compound, space group, case, theory, result
monoclinic Ga4GeO8, C2/m, using the In4GeO8 cell parameters, GGA-PBE, mean NN distance 1.935 Å; mean radius of the first coordination shell around the gallium site 2.137 Å
tetragonal RhPd, P4/mmm, "under uniaxial strain of -3.6% in the [110] direction, other dimensions fixed", GGA-PBEsol, mean NN distance 2.652 Å; shortest bond length from Rh to its first coordination sphere 2.652 Å; longest Rh bond length in the first coordination shell 2.701 Å
rhombohedral ordered CoGe0.25Si0.75, R3, sheared by +1.12% between the [11-20] and [0001] axes, GGA-PBE, mean NN distance 2.335 Å; shortest bond length from Co to its first coordination sphere 2.319 Å; longest Co bond length in the first coordination shell 2.813 Å
hexagonal TiSiC2, P63mc, "under biaxial strain of +3% in the (0001) plane, other dimensions fixed", GGA-PBE, mean NN distance 1.956 Å; shortest bond length from Ti to its first coordination sphere 2.021 Å; longest Ti bond length in the first coordination shell 2.148 Å
Pb3SiGe4, P3m1, "+1.5% uniaxial strain along [1-100], other dimensions held", GGA-PBEsol, mean NN distance 2.579 Å; shortest bond length from Ge to its first coordination sphere 2.451 Å; longest Ge bond length in the first coordination shell 2.706 Å
rhombohedral ordered Al1.5Ga0.5O3, R-3, "under biaxial strain of +2% in the (0001) plane, other dimensions fixed", GGA-PBEsol, mean NN distance 1.897 Å; shortest bond length from Al to its first coordination sphere 1.881 Å; longest Al bond length in the first coordination shell 2.016 Å
W3MoTe8, Pm, +1.12% shear strain between [001] and [100], PBE+D3(BJ), mean NN distance 2.736 Å; shortest bond length from Te to its first coordination sphere 2.699 Å; longest Te bond length in the first coordination shell 2.810 Å
orthorhombic ordered TiNb0.5Ta0.5Si2, Pmmm, "under biaxial strain of +1.6% in the (010) plane, other dimensions fixed", GGA-PBE, mean NN distance 2.624 Å; shortest bond length from Si to its first coordination sphere 2.607 Å; longest Si bond length in the first coordination shell 3.003 Å
tetragonal WTcO6, P4/mmm, using the ReTcO6 cell parameters, GGA-PBEsol, mean NN distance 1.858 Å; average distance from the W site to its 6 nearest neighbors 1.888 Å
tetragonal YScN2, P4/mmm, sheared by +1.8% between the [001] and [110] axes, GGA-PBE, mean NN distance 2.361 Å; shortest bond length from N to its first coordination sphere 2.361 Å; longest N bond length in the first coordination shell 2.368 Å
monoclinic Au2Ni3Sn2, C2/m, "under uniaxial strain of +1.5% in the [001] direction, other dimensions fixed", GGA-PBE, mean NN distance 2.605 Å; shortest bond length from Ni to its first coordination sphere 2.588 Å; longest Ni bond length in the first coordination shell 2.737 Å
RuPd4AlI2, -, "atomically thin sheet, in-plane εxx = εyy = +1%", GGA-PBE, mean NN distance 2.726 Å; vertical distance between the top and bottom atoms 7.605 Å; shortest bond length from Ru to its first coordination sphere 2.689 Å; longest Ru bond length in the first coordination shell 2.832 Å
CdZnSc4O8, F-43m, +4.5% shear strain between [110] and [001], r²SCAN, mean NN distance 2.082 Å; shortest bond length from O to its first coordination sphere 2.030 Å; longest O bond length in the first coordination shell 2.170 Å
Bi3SbTe6, -, "atomically thin sheet, in-plane εxx = εyy = -3%", GGA-PBEsol, mean NN distance 3.013 Å; vertical distance between the top and bottom atoms 7.725 Å; shortest bond length from Bi to its first coordination sphere 2.992 Å; longest Bi bond length in the first coordination shell 3.227 Å
corundum divanadium trioxide, R-3c, sheared by +4.5% between the [0001] and [1-100] axes, GGA-PBEsol, mean NN distance 1.934 Å; shortest bond length from O to its first coordination sphere 1.931 Å; longest O bond length in the first coordination shell 2.048 Å
Sn4GeS3Te2, Cm, "+4.5% uniaxial strain along [010], other dimensions held", GGA-PBEsol, mean NN distance 2.812 Å; shortest bond length from Te to its first coordination sphere 2.876 Å; longest Te bond length in the first coordination shell 3.253 Å
orthorhombic MnPtPdNi, Pmmm, sheared by +1.8% between the [001] and [100] axes, GGA-PBEsol, mean NN distance 2.620 Å; shortest bond length from Pd to its first coordination sphere 2.620 Å; longest Pd bond length in the first coordination shell 2.690 Å
thallium monobromide, -, atomically thin sheet, GGA-PBE, mean NN distance 3.143 Å; vertical distance between the top and bottom atoms 3.316 Å; a-axis length 4.740 Å; average distance from the Tl site to its 5 nearest neighbors 3.314 Å
orthorhombic Pb2SnTiO6, Pmm2, using the Ba2SnTiO6 cell parameters, GGA-PBE, mean NN distance 2.071 Å; average distance from the Pb site to its 12 nearest neighbors 2.940 Å
monoclinic ordered Na0.5Li0.5AlO2, Pc, "under biaxial strain of +2% in the (100) plane, other dimensions fixed", GGA-PBE, mean NN distance 1.865 Å; shortest bond length from Al to its first coordination sphere 1.754 Å; longest Al bond length in the first coordination shell 1.821 Å
rhombohedral CuScCr2Se6, R3, using the CuAlCr2Se6 cell parameters, GGA-PBEsol, mean NN distance 2.487 Å; average distance from the Sc site to its 7 nearest neighbors 2.668 Å
WHfS4, -, atomically thin sheet, GGA-PBEsol, mean NN distance 2.435 Å; vertical distance between the top and bottom atoms 3.166 Å; a-axis length 3.280 Å; lattice parameter b 5.818 Å; average distance from the Hf site to its 6 nearest neighbors 2.519 Å
trigonal ordered MoS0.5Se1.5, P3m1, sheared by +1.5% between the [1-100] and [11-20] axes, PBE+D3(BJ), mean NN distance 2.479 Å; shortest bond length from S to its first coordination sphere 2.406 Å; longest S bond length in the first coordination shell 2.417 Å
rhombohedral Y2InAl2N5, R3m, using the Sc2InAl2N5 cell parameters, GGA-PBEsol, mean NN distance 2.150 Å; average distance from the Y site to its 6 nearest neighbors 2.265 Å